DFT results

| Formula | Space group | Method | Energy gain ΔE of the lowest spin order identified, collinear or noncollinear, vs. the candidate's own order [meV per magnetic atom] | Noncollinear stabilization energy with the crystal structure held fixed [meV per magnetic atom] | Angle between the nearest non-collinear spins [°] | Energy gain of noncollinear order over the lowest collinear state [meV per magnetic atom] | Energy gain of noncoplanar order over the lowest coplanar or collinear state [meV per magnetic atom] | ΔE = E(FM) − E(lowest order, noncollinear included) [meV per magnetic atom] |
|---|---|---|---|---|---|---|---|---|
| KBa2Nb2MoO9 | P-3m1 | DFT-r2SCAN | 22.9 | 13.8 | 120 | 13.8 | 0.0 | 205 |